Simulation summary

Compound; Case; Theory; Remark; Threshold defect concentration (10% decrease in lattice thermal conductivity κ_lat, 300 K) [cm^-3]; Threshold defect concentration (50% decrease in lattice thermal conductivity κ_lat, 300 K) [cm^-3]
GaN; Nb at the Ga position (NbGa), defects of charge +2, no scattering by free electrons or holes, mean over crystal directions; PBEsol (partly with r2SCAN force constants) + T-matrix and Boltzmann transport; "the same calculation in r2SCAN missed its lab check on dopants that give free carriers; the defect's scattering is probably a little low; from a small supercell, whose images affect the defect strongly"; 1.5e+19; 2.2e+20